First-principles data

1. PuCuTlS$_{3}$ in Cmcm: r2SCAN meta-GGA effective density of states for holes at T = 300 K 1.7e+20 cm⁻³, spacing between the uppermost valence band and the next one of like spin 0.06 eV, absolute energy difference between the majority- and minority-spin VBMs 0.24 eV
2. UAc$_{2}$K$_{2}$S$_{6}$ in C2/m: r2SCAN+rVV10 effective density of states for holes at T = 300 K 5.4e+20 cm⁻³, spacing between the uppermost valence band and the next one of like spin 0.07 eV, absolute energy difference between the majority- and minority-spin VBMs 1.48 eV
3. Ac2NbVO6 in R-3: r2SCAN+U effective density of states for holes at T = 300 K 2.4e+20 cm⁻³, absolute energy difference between the majority- and minority-spin VBMs 0.59 eV
4. LiNaSbCl$_{6}$ in P$\bar{3}$1c: r2SCAN+rVV10 effective density of states for holes at T = 300 K 1.8e+21 cm⁻³, spacing between the uppermost valence band and the next one of like spin 0.00 eV, absolute energy difference between the majority- and minority-spin VBMs 1.54 eV
5. RuCuLiF$_{6}$ in Pc: r2SCAN meta-GGA effective density of states for holes at T = 300 K 2.3e+20 cm⁻³, spacing between the uppermost valence band and the next one of like spin 0.00 eV, absolute energy difference between the majority- and minority-spin VBMs 0.61 eV
6. Sn$_{2}$Yb$_{2}$O$_{7}$ pyrochlore: r2SCAN meta-GGA effective density of states for holes at T = 300 K 9.1e+20 cm⁻³, spacing between the uppermost valence band and the next one of like spin 0.00 eV, absolute energy difference between the majority- and minority-spin VBMs 0.16 eV
7. HgAgBaF$_{6}$ in P1: r2SCAN meta-GGA effective density of states for holes at T = 300 K 2.2e+21 cm⁻³, spacing between the uppermost valence band and the next one of like spin 0.69 eV, absolute energy difference between the majority- and minority-spin VBMs 0.48 eV
8. MoUNa$_{2}$O$_{6}$ in P2$_{1}$/c: r2SCAN+U effective density of states for holes at T = 300 K 7.2e+19 cm⁻³, spacing between the uppermost valence band and the next one of like spin 0.00 eV, absolute energy difference between the majority- and minority-spin VBMs 2.03 eV
9. CoC$_{2}$N$_{4}$H$_{2}$ in Pnnm: r2SCAN meta-GGA effective density of states for holes at T = 300 K 1.3e+20 cm⁻³, spacing between the uppermost valence band and the next one of like spin 0.04 eV, absolute energy difference between the majority- and minority-spin VBMs 0.27 eV
10. PuCl$_{4}$ in Cmmm: r2SCAN+rVV10 effective density of states for holes at T = 300 K 1.5e+20 cm⁻³, spacing between the uppermost valence band and the next one of like spin 0.23 eV, absolute energy difference between the majority- and minority-spin VBMs 0.62 eV
11. EuBO3 in P-1: r2SCAN meta-GGA effective density of states for holes at T = 300 K 1.4e+20 cm⁻³, spacing between the uppermost valence band and the next one of like spin 0.16 eV, absolute energy difference between the majority- and minority-spin VBMs 0.58 eV
12. PuK$_{2}$O$_{2}$F$_{4}$ in C2/m: r2SCAN meta-GGA effective density of states for holes at T = 300 K 2.3e+21 cm⁻³, spacing between the uppermost valence band and the next one of like spin 0.30 eV, absolute energy difference between the majority- and minority-spin VBMs 0.93 eV